DFT results

Formula; Symmetry; Case; Method; Average carrier speed at the Fermi level [×10⁵ m/s]
InTaS2; P-6m2; r2SCAN structure; DFT-r2SCAN; 6.30